Q: What does r2SCAN give for an O atom (bonded to 1 In and 2 Ga; 3.02 Å from the defect) at interstitial H (charge -1; as a hydroxyl; nearest metals Ga at 2.5 Å, Zn at 2.5 Å, Ga at 2.9 Å, Zn at 2.9 Å and Zn at 3.2 Å) in low-density amorphous InGaZnO4 (4.75 g/cm³) (remark: not checked against measurements; a learned potential made the glass; metals trap two of the electrons, and in HSE06 such forms are almost never as stable as charge +1; includes a lasting rearrangement of the glass; without the cell's charged background, about 0.2 eV higher per unit of positive charge; with the core hole its sign may differ)?
A: The initial-state O 1s binding-energy shift (relative to its element's mean in the defect-free film) is 0.11 eV and the initial-state O 1s binding-energy shift (relative to the same atom without the defect) is -0.32 eV.